First-principles data

Compound & System & Theory & Remark & Shortest Hf-O bond distance [Å] & Length of the longest hafnium–oxygen bond [Å] & Hf–H bond length [Å] \\
\hline
bare monoclinic HfO2(-111) & surface Hf atom (bonded to 6 O and H; 1.4 Å below the adsorbate-free surface's top heavy atom; one of 3 alike) beside intact adsorbed Si2H6, coverage 0.76 per nm² & r2SCAN+rVV10 & at best metastable, as a reacted form is lower & 2.09 & 2.15 & 2.17 \\